First-principles data

Formula & System & Theory & Remark & E_f(Nb_Si) with respect to solid Nb and Si [eV] \\
\hline
Nb in place of one Si atom 4.5 Å below the Si-terminated IrSi(011) surface & axes b < a < c & RPBE on rescaled rev-vdW-DF2 geometries & the same calculation in rev-vdW-DF2 missed its lab check on pure metals; a whole plane shifted sideways, so it may depend on the slab's size & 1.09 \\